DFT results

Formula & Symmetry & Case & Method & Remark & Result \\
\hline
La6Sc2SO & Fm-3m & - & LAK & doubtful: it includes the strain energy of another functional's geometry & E_f -1.01 eV atom⁻¹ \\
SrBi2O6 & P-31m & at 3 GPa & PBEsol & without LO-TO splitting & top zone-centre optical mode 578 cm⁻¹ \\
AuBaAs & P-6m2 & - & HSE06 & - & volume per atom 27.5 Å3/atom \\
TlKRb2Cl4 & P2/m & - & LDA & - & volume per atom 30.6 Å3/atom \\
Nb2H & C2/m & - & HSE06 & - & volume per atom 12.7 Å3/atom \\
AlRhZrCa & F-43m & - & PET-OMat-S (machine-learned potential) & - & shear modulus (VRH average) 36.67 GPa; E_Hill 97.77 GPa; elastic stiffness constant C11 141.0 GPa; elastic stiffness constant C12 76.05 GPa; elastic stiffness constant C44 39.75 GPa; ν_H 0.333 \\
GaNaSTe & Cc & - & HSE06 & - & bulk modulus 29 GPa \\
InGa3P3Sb & P3m1 & - & PBEsol & - & bulk modulus 68 GPa \\